Ti2CuAlPt (Amm2) by DFT-r2SCAN (remark: doubtful: it includes the strain energy of another functional's geometry) => energy relative to the composition-weighted average of Ti2CuAl2 and Ti2CuPt2 in their I4mm forms -38.41 meV atom⁻¹